DFT results

Formula, Space group, System, Functional, Phonon-limited resistivity at 300 K [μΩ cm], "Mean free path of electrons at 300 K in r2SCAN, with any correction for spin-orbit coupling [nm]"
AlNi₂Si₃, "P4̄m2, no. 115", spin-orbit: if heavy, "phonons alone in r2SCAN, at 300 K", 5.48, 28.0
Ti2InP, P63/mmc, spin-orbit: if heavy, "phonons alone in r2SCAN, at 300 K", 33.79, 9.6